Calculated properties

Within PET-OMat-S+D3(BJ) (machine-learned potential), Zr3HfSSe7 in P3m1 (remark: without LO-TO splitting) is found to have a maximum zone-center phonon frequency (no LO-TO splitting) of 317 1/cm.
Sn2Hf4SiGeO16 in P-4m2 (-1.6% uniaxial strain along [110]) was studied in r²SCAN, where its volume per atom equals 12.0 Å³/atom.
Co6NbTa in P4/mmm was studied in GGA-PBE, where its lattice parameter a equals 3.631 Å, its cell parameter along the c axis equals 7.262 Å, its volumetric mass density equals 10.88 g/cm^3 and its average nearest-neighbor distance ⟨dNN⟩ equals 2.567 Å.
Within MACE-MPA-0 (machine-learned potential), spinel Cr2ZnO4 (+2.4% biaxial strain in the (001) plane, other dimensions held) (remark: not the ground state) is found to have a lowest q = 0 optical phonon frequency ν_opt (minus sign if imaginary) of 149.8 1/cm.